Simulation summary

formula, symmetry, system, method, remark, result
MoO₂Cl₂ on AlN(10-10) with every top Al capped by one OH and every top N capped by one H, -, "molecular adsorption, coverage 1.08 nm⁻²", r2SCAN+rVV10, "the surface is metastable, as it has a lower form", deformation energy of the surface 0.63 eV; deformation energy of the adsorbate 1.14 eV; interaction energy of the deformed adsorbate and surface -3.37 eV; nonlocal dispersion term of the adsorption energy -0.44 eV; zero-point energy change on adsorption 0.02 eV; highest harmonic wavenumber of the adsorbate 1021 cm-1
Mn replacing Ti at the (131) twin boundary in C54-phase TiSi₂, -, "Ti replaced by the solute 0.4 Å from the plane of the boundary, one solute every 0.73 nm², axes a, b, c in order of increasing length", r²SCAN, not checked against measurements, segregation energy from a substitutional site in bulk TiSi2 (negative if bound) 0.05 eV
cubic diamond (C), -, "S–vacancy complex (SC–VC), charge -1, spin 1/2, about D3d symmetry, nucleus: C with 3 C at 1.52 to 1.55 Å and 1 S at 1.97 Å, 1.97 Å from the atom with the most spin, mean of 6 alike", HSE06, -, isotropic ¹³C hyperfine coupling a 50.0 MHz; axial ¹³C hyperfine coupling b (A∥ = a + 2b) 9.01 MHz; net spin on the atom (in its Voronoi cell) 0.091 electrons; net s spin on the atom (in its PAW sphere) 0.008 electrons; net p spin on the atom (in its PAW sphere) 0.048 electrons
zinc-blende ZnS, F-43m, "Al on Zn's site next to Na on Zn's site, charge 0, atom: Na with 4 S at 2.54 to 2.58 Å, part of the defect", r²SCAN, -, Bader charge of Na (ground state) 0.82 e
clean Rh(111), -, "S atom (in CH3S; bonded to C, and to 3 Rh of the surface) of reacted MeSH (split into CH3S (on Rh) and H (on Rh)), 1.01 nm⁻² coverage", RPBE ΔSCF on r2SCAN+rVV10 geometries, "its lab check passed, but had no case like this; other products may be lower", "core-level S 2p3/2 binding energy (from the Fermi level, calibrated to one measured line) 163.00 eV"
the reaction Ru(dmpd)2* → Ru(CH3C(CH2)CHC(CH2)CH2)(dmpd)* + H* on Ru(10-15) precovered with 1.2 dmpd per nm², -, "1.69 nm² cell, dmpd: 2,4-dimethylpentadienyl", r2SCAN+rVV10//rev-vdW-DF2, the same calculation in rev-vdW-DF2 missed its lab check on clean surfaces' barriers; it binds differently on the clean surface, "energy of the transition state less that on the clean surface, both relative to the gas 1.30 eV"
"HfO₂(-111) (monoclinic, hydroxylated, 2.3 terminal OH nm⁻² + 2.3 bridging OH nm⁻²)", -, "surface O atom (bonded to H and Hf, and to Ga of the adsorbate; 0.1 Å above the adsorbate-free surface's top heavy atom) beside the adsorbed product of the step O-H* + GaEt3 → O-GaEt2* + C2H6, 0.76 nm⁻² coverage", HSE06 ΔSCF on r2SCAN+rVV10 geometries, "its lab check passed, but had no case like this; the product may have lower forms", "core-level O 1s binding energy (from the vacuum level of the adsorbate-free surface, calibrated to one measured line) 536.77 eV; core-level O 1s binding-energy shift (relative to the substrate's own line) 1.57 eV"
gas-phase protonolysis Al(CH₃CH(CH₃)O)(CH₃)(OH) + H₂O → Al(CH₃CH(CH₃)O)(OH)₂ + CH₄, -, -, transition-state theory with Eckart tunneling on ωB97M-V//ωB97X-D3(BJ), this method missed its lab check on rates, "log10 of the reaction probability per collision (100 °C, high-pressure limit) -4.8; log10 of the reaction probability per collision (200 °C, high-pressure limit) -4.8; log10 of the reaction probability per collision (300 °C, high-pressure limit) -4.8; log10 of the reaction probability per collision (400 °C, high-pressure limit) -4.7"
"(100) surface of aluminum, initially bare, with 6.3 oxygen atoms added per square nanometer", -, "recoil ejection of O from the surface, outermost O atom with 3 O-Al bonds to the surface, recoil along the outward surface normal, 1.27 nm² cell, 0 K", r2SCAN molecular dynamics, not checked against measurements, outward kinetic energy left to the O once it has escaped (estimated after a recoil of 11.14 eV) 0.91 eV; outward kinetic energy left to the O once it has escaped (estimated after a recoil of 12.58 eV) 2.73 eV
"RuOF₄ + HBr → Ru(OH)BrF₄ (addition, gas phase)", -, -, transition-state theory with Eckart tunneling on PW6B95-D3(BJ)//ωB97X-D3(BJ), "not checked against measurements; spin-contaminated; part of the path wasn't followed, so the barrier may be higher; needs a change of spin, so may be far slower; another path, which needs no crossing of spins, may set the rate; a far lower saddle may exist; may be far slower at low pressure", "log10 of the rate constant in cm³ molecule⁻¹ s⁻¹ (100 °C, triplet path, high-pressure limit) -27.8; log10 of the rate constant in cm³ molecule⁻¹ s⁻¹ (200 °C, triplet path, high-pressure limit) -24.5; log10 of the rate constant in cm³ molecule⁻¹ s⁻¹ (300 °C, triplet path, high-pressure limit) -22.3; log10 of the rate constant in cm³ molecule⁻¹ s⁻¹ (400 °C, triplet path, high-pressure limit) -20.7"
β-Ga₂O₃, -, "Li–vacancy complex (LiGa–VO), -2 charge state, on the oxygen site coordinated by 3 Ga at 1.84 to 1.94 Å and the gallium site coordinated by 6 O at 1.94 to 2.07 Å", r²SCAN, the vacancy's electrons may be shared out unevenly, Bader charge of Ga (one atom 3.2 Å from the defect's centre) 1.89 e; Bader charge of O (mean over 2 atoms 3.7 Å from the defect's centre) -1.30 e; Bader charge of Ga (one atom 3.7 Å from the defect's centre) 2.00 e
Pt₃Ti(100) surface, #221, "AuCu₃-type structure, 15.7 Å slab relaxed in 1×1, split between planes 1.96 Å apart with both Pt and Ti in the outermost layer on one side and only Pt on the other, the Pt atom 0.05 Å deeper than the outermost atom, on the side where Pt and Ti are outermost", r²SCAN, -, outward displacement from the bulk site -0.05 Å; lateral displacement from the bulk site 0.00 Å; Bader charge -1.02 e; shortest Pt-Pt distance 2.739 Å
bare bixbyite In2O3(111), -, "surface In atom (bonded to 5 O, and to O of the adsorbate; 0.8 Å below the adsorbate-free surface's top heavy atom; one of 2 alike) beside intact adsorbed HCOOH, coverage 0.56 per nm²", PBEsol ΔSCF on r2SCAN+rVV10 geometries, "at best metastable, as a reacted form is lower; a bond of the surface opens", core-level In 3d5/2 binding-energy shift (relative to the substrate's own line) -0.22 eV
"freestanding ZrO₂ membrane with (001) faces and 6 cation layers, derived from the polar oIII polymorph (Pca2_1)", -, "polar axis c, 1×2 cell, with 2 × (OH⁻ added on the positive face and H⁺ added on the negative face), doped with 1 N for O and 1 F for O per 53 Å² cell, dopants in the outermost cation layer at the polarization's negative face", r2SCAN+rVV10, not checked against measurements, mean change on doping in the bond vectors of cation layer 1 (counted from the polarization's positive face) 0.00 Å; mean change on doping in the bond vectors of cation layer 2 (counted from the polarization's positive face) 0.00 Å; mean change on doping in the bond vectors of cation layer 3 (counted from the polarization's positive face) 0.01 Å; mean change on doping in the bond vectors of cation layer 4 (counted from the polarization's positive face) 0.02 Å; mean change on doping in the bond vectors of cation layer 5 (counted from the polarization's positive face) 0.06 Å; mean change on doping in the bond vectors of cation layer 6 (counted from the polarization's positive face) 0.20 Å
wurtzite GaN, #186, "B–vacancy complex (BGa–VN), charge +3, Cs symmetry, local vibrational mode: the 5th highest of 9, mostly of atoms other than the defect's B, in a phonon gap", r²SCAN, -, "share of the mode's kinetic energy (on an N 1.53 Å from the defect's B) 0.56; share of the mode's kinetic energy (on an N 1.52 Å from the defect's B, the higher in share of 2 such) 0.18; share of the mode's kinetic energy (on an N 1.52 Å from the defect's B, the lower in share of 2 such) 0.05"
"Ga DB (3 N back-bonds) with Zn on the Ga site, Si₃N₄ on polar GaN, near-interface", -, "0.6 Å inside GaN from interface 1, Si₃N₄/GaN on the (0001) Ga face", r²SCAN, one site in one model; shallow levels aren't counted, stable charge across the gap of GaN 0.00 e
short-circuited Mo(110)/wurtzite Al₀.₆₇Sc₀.₃₃N(0001)/Mo(110) capacitor, -, "8 cation planes thick, ordered alloy with zigzag chains of the rarer cation, bcc Mo strained to fit the film, single domain, with Y in place of all the outermost cations at its top interface, polarized toward the top interface", r2SCAN+rVV10, the same calculation in HSE06 missed its lab check; an interface reacted, electron barrier (interface that the polarization points away from) 1.04 eV; electron barrier (interface that the polarization points toward) 1.77 eV; hole barrier (interface that the polarization points away from) 2.33 eV; hole barrier (interface that the polarization points toward) 1.60 eV
alpha-quartz SiO₂, -, "Ga–N complex (GaSi–NO), lowest formation energy configuration for each q", HSE06, the supercell may bias an open shell's anisotropy; depends on the cell's size; not checked against measurements, "slope of the formation energy with tensile biaxial strain in the (001) plane (charge +1, Fermi level at the valence band top) -41 meV/%; slope of the formation energy with tensile strain under uniaxial stress along [100] (charge +1, Fermi level at the valence band top, minimum over orientations) -97 meV/%; slope of the formation energy with tensile strain under uniaxial stress along [100] (charge +1, Fermi level at the valence band top, maximum over orientations) 76 meV/%"
clean Mo(110), -, "ordered monolayer of the carboxylic acid C13H10O2 (R-COOH → RCOO* + ½ H2, R = biphenyl-4-yl)", rev-vdW-DF2, "not checked against measurements; a small difference, which magnifies errors; at one density or more, a carboxylate has bent over, and binds through its carbon too", "reaction energy per added molecule (on going from 3.58 to 4.09 per nm², negative if favourable) -2.2 eV"
MoO(OH)* + H* → MoO* + H₂O* on the Si-terminated (10-11) surface of hexagonal MoSi₂, -, -, r2SCAN+rVV10//rev-vdW-DF2, "the same calculation in rev-vdW-DF2 missed its lab check; the saddle is only one stage's, and another may be higher; the barrier may be far too high, as the path may not begin at the reactant's lowest pose; DFT didn't follow the whole path", activation barrier from the separately adsorbed reactants 2.13 eV
amorphous In-Ga oxide (In:Ga = 2:1), -, "In atom (neighbours O at 2.12, 2.14, 2.17, 2.23, 2.23 and 2.43 Å; nearest metal Ga at 3.13 Å; 4.7 Å from the defect) at an O vacancy (charge +1; the missing O was bonded to 2 In and 1 Ga; nearest metals Ga at 1.8 Å, In at 2.1 Å, In at 2.3 Å, In at 3.2 Å and Ga at 3.3 Å)", LAK on r2SCAN geometries, not checked against measurements; a learned potential made the glass; the structure isn't a minimum in HSE06; it may ionize in a larger cell; the isotropic part lacks core polarization; this form is never the stable one in HSE06, isotropic ¹¹⁵In hyperfine coupling 129 MHz; principal ¹¹⁵In hyperfine value (smallest in size) 127 MHz; principal ¹¹⁵In hyperfine value (middle in size) 128 MHz; principal ¹¹⁵In hyperfine value (largest in size) 133 MHz
interstitial Ir in amorphous MgSiO₃, -, "charge state 0, averaged over cells", HSE06 on r2SCAN geometries, not checked against measurements; a learned potential made the glass, barrier to migrate 10 Å from its lowest site 2.39 eV
the reactant complex of the gas-phase abstraction Pt(CH3)3Cp + O → Pt(CH2)(CH3)2Cp + OH, -, triplet, PBE0-D3(BJ)//ωB97X-D3(BJ), not checked against measurements, enthalpy at 298 K relative to the separated reactants -17.2 kJ/mol
"HfSSe-on-GaSe heterobilayer in the AbbA CbA stacking, HfSSe planes Se-Hf-S bottom to top", -, "site order bottom to top, uppercase = anion, coherently strained layers", rev-vdW-DF2, not checked against measurements, theoretical band gap 0.74 eV
4H-SiC, #186, "Be–F complex (Be_Si–Fᵢ), 4H polytype, charge -1, on the Si site with 4 C at 1.89 to 1.90 Å, atom: C with 1 F at 1.46 Å and 3 Si at 1.86 to 1.88 Å, 1.5 Å from the defect", HSE06 ΔSCF on r2SCAN geometries, such values missed their lab check, core-level C 1s binding-energy shift (relative to the same site in the perfect crystal) 1.73 eV; core-level C 1s binding-energy shift (relative to the mean over C's sites in the perfect crystal) 1.70 eV
the gas-phase abstraction Ta(CH3)3Cl2 + CH3 → Ta(CH2)(CH3)2Cl2 + CH4, -, -, ωB97X-D3(BJ), -, C-H distance (reacting bond in the first reactant) 1.10 Å; C-H Mayer bond order (reacting bond in the first reactant) 0.93; Hirshfeld charge on the Ta in the first reactant 0.68 e; Hirshfeld charge on the C at the reaction site in the first reactant -0.27 e
stibnite (Sb₂S₃), -, "substitutional Zn on the Sb site (ZnSb), Wyckoff position 4c, 6-fold coordinated by S, mean distance 2.84 Å, elemental reservoirs", r2SCAN+rVV10 with HSE06 band edges, not checked against measurements, formation energy with Fermi level in mid gap -0.42 eV; most stable charge with Fermi level in mid gap -1 e
"Au(001)/PbTiO₃(001)/SrRuO₃(001) capacitor, listed top to bottom, with SrO-ended SrRuO₃ and tetragonal P4mm PbTiO₃, in short circuit", -, "17 cation planes thick, ending in TiO2, cubic perovskite SrRuO3 and fcc Au strained to fit the film, abrupt single-domain model, polarized away from the top interface, at the interface that the polarization points toward", r2SCAN+rVV10, not checked against measurements; the top electrode is strained by up to 5.7%, areal density of contacts from the film's Ti to the electrode's O 6.6 per nm²; shortest length of contacts from the film's Ti to the electrode's O 1.80 Å; mean length of contacts from the film's Ti to the electrode's O 1.80 Å; areal density of contacts from the film's O to the electrode's Sr 26.6 per nm²; shortest length of contacts from the film's O to the electrode's Sr 2.96 Å; mean length of contacts from the film's O to the electrode's Sr 2.96 Å
C vacancy near the Al₂O₃/4H-SiC(0001) interface, -, "within the 4H-SiC layer, 1.4 Å from its Si-polar (0001) face adjoining Al₂O₃ at interface 1, site bonded to 4 Si", r²SCAN, one site in one model; one charge is only metastable; the same calculation in HSE06 missed its lab check, transition level above valence band of 4H-SiC (0/-1) 2.61 eV
BN, -, "recoiling B atom, hexagonal BN structure, bonded to 3 N, 192-atom cell at 0 K, at r2SCAN+rVV10's lattice, kicked along [0.37 -1 0.63 0.62], 58° from pointing at a bonded neighbour, on a line that passes 0.6 Å from the N atom 4.1 Å ahead, one trajectory after a recoil of 39.1 eV", HSE06 on r2SCAN geometries, "not checked against measurements; run without spin, though a magnetic state lies lower", energy stored in the relaxed damage 17.10 eV
diamond cubic Si, Fd-3m, "Te on Si's site next to Te on Si's site, net spin 1 μB at charge +1 and 0 μB at charge 0", HISS, depends on the cell's size, mass-weighted displacement ΔQ between the charge states (+1/0) 0.93 amu^½ Å; largest displacement of an atom between the charge states (+1/0) 0.06 Å
amorphous In-Ga-Zn oxide (In:Ga:Zn = 2:3:1), -, "Ga atom (bonded to 4 O; 2.47 Å from the defect) at an O vacancy holding one H (charge +1; as H on metal; the missing O was bonded to 1 In and 2 Ga; nearest metals Ga at 1.8 Å, In at 2.2 Å, Ga at 2.5 Å, Ga at 3.4 Å and Ga at 3.8 Å)", r²SCAN, such values missed their lab check; a learned potential made the glass, quadrupole coupling C_Q of ⁷¹Ga 29.0 MHz; field-gradient asymmetry η 0.37